compound, theory, remark, activation barrier relative to the adsorbed reactant [eV], TS energy vs. gas-phase reactant [eV]
bond scission of adsorbed AlH₂Cl that gives AlH₂* and Cl* on ruthenium (0001), RPBE//rev-vdW-DF2, the saddle is mainly another motion than the bond's breaking, 0.91, -2.03
bond scission of adsorbed CH₂CO that gives CH₂C* and O* on molybdenum (321), RPBE//rev-vdW-DF2, -, 0.37, -1.55